## monoclinic Bi2SnGeSb2Te8 [Pm]
vdW-DF2 results
remark: doubtful: it includes the strain energy of another functional's geometry
E_f: -0.08 eV per atom

## trigonal TaW2S4Se2 [P3m1]
DFT (LDA) results
remark: doubtful: it includes the strain energy of another functional's geometry
E_f: -0.91 eV per atom